When F-43m ZnSe(100) on P43212 ZnP2(001) is calculated with r2SCAN+rVV10 with HSE06 band edges, the valence band offset of the film with respect to the substrate is -0.109 eV and the conduction band offset of the film with respect to the substrate is 0.108 eV.
We ran r2SCAN+rVV10 with HSE06 band edges on cubic Sc2O3(110) on a tetragonal HfO2(100) substrate and found that its valence band offset of the film with respect to the substrate is -0.159 eV and its conduction band offset of the film with respect to the substrate is -0.778 eV.
We ran r2SCAN+rVV10 with HSE06 band edges on R-3m Ba3P2O8(0001) on P42/mnm TiO2(101) and found that its valence band offset of the film with respect to the substrate is 2.08 eV and its conduction band offset of the film with respect to the substrate is 5.77 eV.
When rhombohedral RbTmO2(0001) on a tetragonal CuInSe2(101) substrate is calculated with r2SCAN+rVV10 with HSE06 band edges (remark: 4f levels left out), the valence band offset of the film with respect to the substrate is 0.0511 eV and the conduction band offset of the film with respect to the substrate is 4.43 eV.
We ran r2SCAN+rVV10 with HSE06 band edges on R-3 BaSnF6(10-10) on P21 HfZrO4(001) [ferroelectric hafnia (100)] and found that its valence band offset of the film with respect to the substrate is -3.32 eV and its conduction band offset of the film with respect to the substrate is -1.29 eV.
When cubic BaZrO3(110) on a rhombohedral Ga7Te10(01-12) substrate is calculated with r2SCAN+rVV10 with HSE06 band edges, the valence band offset of the film with respect to the substrate is -3.00 eV and the conduction band offset of the film with respect to the substrate is 0.196 eV.
We ran r2SCAN+rVV10 with HSE06 band edges on PbFCl-type CaHBr(001) on a cubic Ge(100) substrate, coincidence cell 3 and found that its valence band offset of the film with respect to the substrate is -3.07 eV and its conduction band offset of the film with respect to the substrate is 1.41 eV.
We ran r2SCAN+rVV10 with HSE06 band edges on eulytite-type Bi4Ge3O12(100) on a monoclinic BiVO4(010) substrate and found that its valence band offset of the film with respect to the substrate is -0.384 eV and its conduction band offset of the film with respect to the substrate is 1.06 eV.
We ran r2SCAN+rVV10 with HSE06 band edges on monoclinic Lu2SiO5(11-1) on an orthorhombic Ca2Sn(100) substrate and found that its valence band offset of the film with respect to the substrate is -5.25 eV and its conduction band offset of the film with respect to the substrate is 0.882 eV.
We ran r2SCAN+rVV10 with HSE06 band edges on hexagonal MoS2(0001) on a hexagonal WS2(0001) substrate and found that its valence band offset of the film with respect to the substrate is -0.232 eV and its conduction band offset of the film with respect to the substrate is -0.290 eV.
We ran r2SCAN+rVV10 with HSE06 band edges on hexagonal CdSe(10-10) on a hexagonal MoS2(0001) substrate and found that its valence band offset of the film with respect to the substrate is -0.384 eV and its conduction band offset of the film with respect to the substrate is -0.373 eV.
We ran r2SCAN+rVV10 with HSE06 band edges on P42/m PdS(001) on Fm-3m SnTe(100) and found that its valence band offset of the film with respect to the substrate is -1.32 eV and its conduction band offset of the film with respect to the substrate is -0.689 eV.
We ran r2SCAN+rVV10 with HSE06 band edges on orthorhombic Sr2Ta2O7(010) on a cubic IrP3(110) substrate and found that its valence band offset of the film with respect to the substrate is -3.84 eV and its conduction band offset of the film with respect to the substrate is -0.183 eV.
When orthorhombic KAs(001) on a CsCl-type TlCl(110) substrate is calculated with r2SCAN+rVV10 with HSE06 band edges, the valence band offset of the film with respect to the substrate is 2.09 eV and the conduction band offset of the film with respect to the substrate is 1.17 eV.
When Pnma BaBr2(101) on R-3m RbYS2(10-11) is calculated with r2SCAN+rVV10 with HSE06 band edges, the valence band offset of the film with respect to the substrate is -1.94 eV and the conduction band offset of the film with respect to the substrate is 0.0303 eV.
We ran r2SCAN+rVV10 with HSE06 band edges on I41/amd TiO2(112) on F-43m SiGe(110) and found that its valence band offset of the film with respect to the substrate is -3.29 eV and its conduction band offset of the film with respect to the substrate is -0.710 eV.